First-principles data

## PtAsP (P213, no. 198)
HSE06 hybrid DFT results
theoretical minimum direct band gap: 1.79 eV
theoretical E_g (with SOC): 1.11 eV

## trirutile Fe2TeO6
HSE06 hybrid DFT results
theoretical minimum direct band gap: 3.37 eV